Simulation summary

When Tl2BiInS4 in R-3m, no. 166 is calculated with r²SCAN, the density is 6.94 g/cm3, the ΔE vs. competing phases is 15 meV per atom and the cohesive energy (E_coh) is 3.17 eV per atom.

We ran r²SCAN on FeSbTe in P2_1/c, no. 14 and found that its density is 8.24 g/cm3 and its cohesive energy (E_coh) is 3.14 eV per atom. In the lab, FeSbTe (P21/c) shows a density of 7.97 g/cm³ (arsenopyrite type, 298 K, X-ray density).